Computed values

Q: What does r2SCAN meta-GGA give for the (111) surface of monoclinic lanthanum zirconate (La₂Zr₂O₇) in C2/m (outermost layer O, subsurface O and La)?
A: The γ_surf is 0.94 J/m^2.

Q: What does r2SCAN meta-GGA give for an orthorhombic Sm₃Tl₅(110) slab in Cmcm (outermost layer Tl, subsurface Tl and 2 Sm)?
A: The γ_surf is 0.84 J/m^2.

Q: What does r2SCAN meta-GGA give for the (001) surface of NbRh in Pmma (ending in Rh over Nb)?
A: The γ_surf is 2.05 J/m^2.

Task: estimate the r2SCAN meta-GGA result for a tetragonal LiBeP(001) slab in P4/nmm (outermost layer Li, subsurface P).
Answer: γ_surf 0.43 J/m^2

Task: estimate the r2SCAN+rVV10 result for the (110) surface of cubic thorium monoarsenide (ThAs) in Fm3̄m (outermost layer ThAs, subsurface ThAs).
Answer: γ_surf 1.70 J/m^2

Q: What does r2SCAN+U give for the (110) surface of Co3V2O8 in Cmc21 (ending in O over half a plane of O and CoVO)?
A: The γ_surf is 0.90 J/m^2.

Task: estimate the r2SCAN+U result for a tetragonal MnTi₂O₄(101) slab in I4₁/a (outermost layer a half layer of Ti, subsurface Mn).
Answer: γ_surf 1.41 J/m^2

Q: What does r2SCAN+rVV10 give for a hexagonal Sr₅As₃H(0001) slab in P6₃/mcm (outermost layer a half layer of Sr₂H, subsurface Sr₃As₃)?
A: The γ_surf is 0.69 J/m^2.